First-principles data

SiC (#216), interstitial Li at the Si-core 90° Lomer dislocation, Burgers vector 1/2⟨110⟩, line along ⟨110⟩, glide plane (001), core structure: 5/7 ring, one defect per 12.3 Å of line by r2SCAN meta-GGA (remark: this method missed its lab check in Si; the crystal between the cell's cores is strongly sheared) → segregation energy to the dislocation for charge state +1, sign chosen so that positive means attraction 1.65 eV